r²SCAN run on zinc-blende GaAs [F-43m], Ga on As's site next to O on As's site, charge -1, atom: As with 4 Ga at 2.43 to 2.48 Å, 3.9 Å from the defect finished: net Bader charge on As in the ground state = -0.67 e, As Bader charge variation ΔQ with respect to the perfect lattice = 0.00 e
HSE06 ΔSCF on r²SCAN+rVV10 geometries run on hydroxylated wurtzite ZnO(0001), with 5.6 bridging OH per nm², surface Zn atom (bonded to 3 O, and to C of the adsorbate; 1.0 Å below the adsorbate-free surface's top heavy atom) beside reacted GaEt3 (split into C4H10Ga (on O) and C2H5 (on Zn)), coverage 0.92 per nm² (remark: its lab check passed, but had no case like this; the slab has an unscreened polarization field; the slab's own field lowers the top's lines by roughly 0.2 eV against the substrate's; its calibration, in a metal, may not carry over; other products may be lower) finished: Zn 2p3/2 binding energy (referenced to the vacuum level of the adsorbate-free surface, calibrated to one measured line) = 1023.89 eV
HSE06 on r²SCAN geometries run on amorphous In-Ga-Zn oxide (In:Ga:Zn = 2:1:3), Zn atom (bonded to 5 O; 3.90 Å from the defect) at an O vacancy holding two H (charge 0; as two H on metals; the missing O was bonded to 3 In and 1 Zn; nearest metals In at 2.0 Å, Zn at 2.3 Å, In at 2.5 Å, In at 2.5 Å and Zn at 2.6 Å) (remark: such values missed their lab check; a learned potential made the glass) finished: ⁶⁷Zn C_Q = -7.0 MHz
RPBE//r²SCAN+rVV10 run on clean Ni(100), etch step CH3Cl(g) → CH3 (on 2 Ni) + Cl (on 4 Ni) (CH3Cl breaking its C-Cl bond), 0.96 nm² cell (remark: not checked against measurements) finished: E_ads of the reactant prior to reaction (more negative = stronger binding) = 0.18 eV, reaction energy with the separated reactants as the zero of energy = -1.18 eV
rev-vdW-DF2 run on surface reaction SiH(CH3)3_ads → Si(CH3)3_ads + H_ads on Mo(110) with 5.3 × 10¹⁴ cm⁻² of preadsorbed I, 1.12 nm² cell (remark: this method missed its lab check on clean surfaces' barriers; the clean surface's value is doubtful; it binds differently on the clean surface) finished: change in apparent activation energy relative to the clean surface, both measured from the gas phase = 0.51 eV
ωB97X-D3(BJ) run on reactant complex of the gas-phase protolysis Ir(EtCp)(CO)2 + HCOOH → Ir(HCOO)(CO)2 + EtCpH, singlet; EtCpH: 1-ethylcyclopentadiene finished: r(Ir–C) of the scissile bond = 2.23 angstrom, Mayer bond order of the reaction's scissile Ir–C bond = 1.81, r(H–O) of the scissile bond = 0.99 angstrom, Mayer bond order of the reaction's scissile H–O bond = 0.86, d(Ir–O) for the bond formed by the reaction = 3.44 angstrom, Mayer bond order of the Ir–O bond formed in the reaction = 0.00
optB88-vdW//rev-vdW-DF2 run on CH2CHCH2 on nickel-terminated δ-Ni2Si(100) (axes b < a < c) with a pre-existing SiCl coverage of 5.7 per nm², 1.05 nm² cell (remark: the same calculation in rev-vdW-DF2 missed its lab check on clean surfaces; the layer rearranges into a higher form than its reference, and a lower one may exist) finished: E_f (vs. CH4(g), H2(g)) = 2.31 eV, E_ads − E_ads(clean surface), positive if weaker = 0.36 eV
HISS run on alpha-quartz silica [P3221], B_i defect, net spin 0 μB at charge +3 and 1 μB at charge +2 (remark: one charge is never the lowest (negative U); an unsure charge correction; such values missed their lab check) finished: optical ionization energy (vertical) for electron detrapping from charge +2 = 8.53 eV, vertical emission energy for radiative hole capture at charge state +2 = 0.44 eV
RPBE on rescaled PBEsol geometries run on cobalt (Co) [P63/mmc], freestanding (0001) thin film (t = 0.79 nm), 4 atomic layers, with 9.6 F atoms/nm² adsorbed in an ordered layer on the top face (remark: not checked against measurements) finished: [E(slab + n F) − E(slab) − (n/2) E(F2)]/n without ZPE = -2.79 eV
HSE06 on r²SCAN geometries run on Ga-Zn-O in the amorphous phase (Ga:Zn at. ratio 1:5), O atom (bonded to 3 Zn; 3.28 Å from the defect) at interstitial H (charge +1; as a hydroxyl; nearest metals Ga at 2.4 Å, Zn at 2.4 Å, Zn at 2.5 Å, Ga at 2.6 Å and Zn at 2.7 Å) (remark: such values missed their lab check; a learned potential made the glass) finished: C_Q (e²qQ/h) of ¹⁷O = 3.62 MHz
harmonic transition-state theory on RPBE//rev-vdW-DF2 run on the reaction Ti(N(CH3)2)2Cl2* + H* → Ti(N(CH3)2)2Cl* + HCl* on Si/Ti-terminated Ti5Si3(0001) (remark: the program warned about an electronic state; the path's real top is probably higher; probably too high; only an estimate, as no saddle converged) finished: log10 of the forward reaction rate per site in s⁻¹ at unit coverages and 200 °C = -12.0, log10 of the forward reaction rate per site in s⁻¹ at unit coverages and 300 °C = -7.1, log10 of the forward reaction rate per site in s⁻¹ at unit coverages and 400 °C = -3.6, lg(k_rev/s⁻¹) at 300 °C, site-normalised, unit coverages = 9.0
DD-RSH-CAM run on ordered Ga0.875Al0.125As [F-43m], Ti_Ga defect, an ordered alloy, on the 24g site with 4 As neighbours at a mean 2.46 Å (remark: this method missed its lab check on levels) finished: luminescence band width at 300 K for capture of a hole by the defect with charge -1 = 0.18 eV
PBEsol ΔSCF on r²SCAN geometries run on monoclinic hafnium oxide [P21/c], (La_Hf + H_i) complex, charge 0, atom: O with 1 H at 0.98 Å, 2 Hf at 2.18 to 2.20 Å, 1 La at 2.50 Å and 1 O at 2.57 Å, 1.0 Å from the defect (remark: such values missed their lab check) finished: O 1s BE shift referenced to the same crystallographic site in the pristine host = 1.80 eV, O 1s core-level binding energy shift relative to the average over O sites in the perfect crystal = 1.56 eV
PBEsol on r²SCAN geometries run on Nb interstitial in a-Cu50Ta50, relaxed from the largest voids, mean over sites (remark: not checked against measurements; a learned potential made the glass) finished: solution energy with bulk niobium as the reference state = 0.63 eV
r²SCAN on HSE06 geometries run on 4H-SiC [P63mc], Cl on C's site next to vanadium (V, which isn't a vacancy) on Si's site, 4H polytype, charge +1, spin 3/2, on the quasi-cubic site of C and the quasi-cubic site of Si, about Cs symmetry, nucleus: C with 4 Si at 1.87 to 1.89 Å, 5.9 Å from the atom with the most spin finished: ∫(ρ↑ − ρ↓) dV over the atom's Voronoi cell = 0.027 electrons
transition-state theory on PBEsol with r²SCAN+rVV10's prefactor run on single Bi adatom on the Al(111) surface (remark: the same calculation in r2SCAN+rVV10 missed its lab check on barriers) finished: Γ_hop per path in the easiest direction at 25 °C = 2.5e+09 s⁻¹, Γ_hop per path in the easiest direction at 100 °C = 8.9e+09 s⁻¹, Γ_hop per path in the easiest direction at 250 °C = 3.8e+10 s⁻¹